According to LDA, neutral Sn on the Si site (Sn(Si)) in ordered Sn0.875Si0.125 (space group P-43m) (32-atom cell, Sn-rich) has a ΔEf of 0.02 eV.
At the HSE06@PBE level, a sheet of Hf2ZrS3Se3 (space group Cm) (2 layers) shows a calculated minimum direct band gap of 1.652 eV.
According to PBE, Zr2Pt2SiGe3 (space group Pm) has a D(E) averaged from about 0.4 eV below to about 0.4 eV above EF of 0.411 states/eV per atom and a mixing energy relative to ZrPtSi2 and ZrPtGe2 in the Pmn21 structure of 12.73 meV/atom.
According to PBE, 1T-RhTe2 (10-10) (space group P-3m1) (10.2 Å film) has a WF of 4.65 eV.